DFT results

decomposition of surface-bound MoCl2 to surface-bound MoCl and Cl on Mo(110) with 5.3 coadsorbed C atoms per nm², cell cross-section 1.12 nm^2; rev-vdW-DF2 (remark: this method missed its lab check on clean surfaces' barriers; the surface itself rearranges; the layer has a lower arrangement that the search missed; the layer rearranges into a higher form than its reference, and a lower one may exist); transition-state energy relative to the adsorbed reactant: 0.15 eV
CH3CH* fragmentation step giving CH3* + CH* on an Rh(211) slab; rev-vdW-DF2 (remark: this method missed its lab check); transition-state energy relative to the adsorbed reactant: 0.89 eV
loss of one H atom from adsorbed CH3CH(CH3)CHC(CH3)CH3 to the Ru(0001) surface, leaving CH3C(CH3)CHC(CH3)CH3* and H*; r2SCAN+rVV10//rev-vdW-DF2 (remark: the same calculation in rev-vdW-DF2 missed its lab check); transition-state energy relative to the adsorbed reactant: 0.20 eV; energy of the activated complex relative to the reactant in the gas phase: -1.55 eV
reaction SiC* → C* + Si* on Si-terminated NiSi2(111); RPBE//rev-vdW-DF2 (remark: the surface itself rearranges); transition-state energy relative to the adsorbed reactant: 0.99 eV
dissociation of adsorbed SiHF2 into adsorbed SiHF and F on Si/Ti-terminated C54 TiSi2(131) (a < b < c setting); r2SCAN+rVV10//rev-vdW-DF2 (remark: the same calculation in rev-vdW-DF2 missed its lab check); transition-state energy relative to the adsorbed reactant: 0.19 eV
the reaction CH4* → CH3* + H* on Al-terminated γ-TiAl(110); RPBE//rev-vdW-DF2; transition-state energy relative to the adsorbed reactant: 1.77 eV; energy of the activated complex relative to the reactant in the gas phase: 1.81 eV
CHCHCHCHCH* -> CHCHCCHCH* + H* on δ-Ni2Si(100) with Ni termination, in the b < a < c setting; optB88-vdW//rev-vdW-DF2 (remark: the same calculation in rev-vdW-DF2 missed its lab check); transition-state energy relative to the adsorbed reactant: 0.97 eV
the reaction SiH2OC(CH3)(CHC(CH3)(O))* → SiHOC(CH3)(CHC(CH3)(O))* + H* on Ni/Si-terminated NiSi(010) (axes b < a < c); optB88-vdW//rev-vdW-DF2 (remark: the same calculation in rev-vdW-DF2 missed its lab check); transition-state energy relative to the adsorbed reactant: 0.12 eV
CH3CH(CH2)CH3 ligand loss, Al(CH3CH(CH2)CH3)(CH2CHCH2)* → Al(CH2CHCH2)* + CH3CH(CH2)CH3*, on the Al/Co-terminated (110) face of CoAl; optB88-vdW//rev-vdW-DF2 (remark: the same calculation in rev-vdW-DF2 missed its lab check); transition-state energy relative to the adsorbed reactant: 1.17 eV
F–H bond scission of HF* to F* + H* over the Al/Ir termination of IrAl(110); RPBE//rev-vdW-DF2; transition-state energy relative to the adsorbed reactant: 0.08 eV; energy of the activated complex relative to the reactant in the gas phase: 0.08 eV
reaction AlH(dmap)* → AlH* + dmap* on Al-terminated θ-CuAl2(001), dmap: 1-dimethylamino-2-propoxide; r2SCAN+rVV10//rev-vdW-DF2 (remark: the same calculation in rev-vdW-DF2 missed its lab check; DFT didn't follow the whole path); transition-state energy relative to the adsorbed reactant: 1.48 eV
CH3OH(ads) → CH3(ads) + OH(ads) on Si-terminated t-MoSi2(112); optB88-vdW//rev-vdW-DF2 (remark: the same calculation in rev-vdW-DF2 missed its lab check); transition-state energy relative to the adsorbed reactant: 0.80 eV; energy of the activated complex relative to the reactant in the gas phase: 0.10 eV
the reaction CH3C(N)N* → CH3CN* + N* on Co(0001); rev-vdW-DF2 (remark: this method missed its lab check; the program warned about an electronic state); transition-state energy relative to the adsorbed reactant: 0.81 eV
the reaction NH* → H* + N* on Ir(111); optB88-vdW//rev-vdW-DF2 (remark: the same calculation in rev-vdW-DF2 missed its lab check); transition-state energy relative to the adsorbed reactant: 1.24 eV
bond cleavage in CH2NH* yielding CHNH* + H* on ε-TaN(10-11) terminated by N atoms; RPBE//rev-vdW-DF2; transition-state energy relative to the adsorbed reactant: 0.64 eV; energy of the activated complex relative to the reactant in the gas phase: -1.81 eV
H atom transfer from adsorbed SiH2Br to the Si-terminated TaSi2(10-12) surface, leaving SiHBr*; optB88-vdW//rev-vdW-DF2 (remark: the same calculation in rev-vdW-DF2 missed its lab check; further bonds break past the saddle); transition-state energy relative to the adsorbed reactant: 0.06 eV
loss of one H atom from adsorbed CCCH2O to the Cu(111) surface, leaving CCCHO* and H*; r2SCAN+rVV10//rev-vdW-DF2 (remark: the same calculation in rev-vdW-DF2 missed its lab check); transition-state energy relative to the adsorbed reactant: 1.07 eV
SiHOH(ads) → OH(ads) + SiH(ads) on Si-terminated t-WSi2(112); r2SCAN+rVV10//rev-vdW-DF2 (remark: the same calculation in rev-vdW-DF2 missed its lab check); transition-state energy relative to the adsorbed reactant: 0.47 eV
bond scission of adsorbed Ti(C2H5)I3 that gives TiI3* and C2H5* on the Al-terminated (110) surface of Al3Ti; rev-vdW-DF2 (remark: this method missed its lab check; the saddle has no imaginary mode on a rigid slab); transition-state energy relative to the adsorbed reactant: 0.39 eV
formation of MoO(H2O)N* from MoO(NH)(OH)* on the Mo/N-terminated (001) surface of β-Mo2N; rev-vdW-DF2 (remark: this method missed its lab check); transition-state energy relative to the adsorbed reactant: 1.62 eV
bond-breaking step that turns adsorbed Ti(NH)Br into adsorbed TiNBr plus hydrogen adatom on N/Ti-terminated TiN(100); RPBE//rev-vdW-DF2 (remark: the barrier may be too low, as DFT didn't follow the whole path); transition-state energy relative to the adsorbed reactant: 0.97 eV
CH3C(O)CHC(CH2)O* + H* formation from acetylacetonate (acac*) on Al/Sc-terminated Al3Sc(111), acac: acetylacetonate; optB88-vdW//rev-vdW-DF2 (remark: the same calculation in rev-vdW-DF2 missed its lab check); transition-state energy relative to the adsorbed reactant: 0.81 eV
H atom transfer from adsorbed CH3OH to the Si-terminated Mo3Si(110) surface, leaving CH3O*; rev-vdW-DF2 (remark: this method missed its lab check); transition-state energy relative to the adsorbed reactant: 0.77 eV; energy of the activated complex relative to the reactant in the gas phase: 0.02 eV
Cl atom transfer from adsorbed SiCl3 to the Si-terminated Mo5Si3(110) surface, leaving SiCl2*; r2SCAN+rVV10//rev-vdW-DF2 (remark: the same calculation in rev-vdW-DF2 missed its lab check); transition-state energy relative to the adsorbed reactant: 0.33 eV
bond-breaking step that turns adsorbed CH3CH(CH2)CH3 into adsorbed CH3C(CH2)CH3 plus hydrogen adatom on Al/Ni-terminated NiAl(110); optB88-vdW//rev-vdW-DF2 (remark: the same calculation in rev-vdW-DF2 missed its lab check); transition-state energy relative to the adsorbed reactant: 0.66 eV
dissociation step *CH2CCH → *CH2C + *CH on the (110) facet of RhAl terminated by both Al and Rh; optB88-vdW//rev-vdW-DF2 (remark: the same calculation in rev-vdW-DF2 missed its lab check); transition-state energy relative to the adsorbed reactant: 1.75 eV
the reaction CH2CN* → CH2* + CN* on Si-terminated IrSi(011) (axes b < a < c); RPBE//rev-vdW-DF2 (remark: the barrier may be far too high, as the path may not begin at the reactant's lowest pose); transition-state energy relative to the adsorbed reactant: 1.66 eV
reaction Al(EtCp)Cl* → Al(EtCp)* + Cl* on Al-terminated RuAl(100); rev-vdW-DF2 (remark: this method missed its lab check; the top lies below the separated reactants or products); transition-state energy relative to the adsorbed reactant: 0.32 eV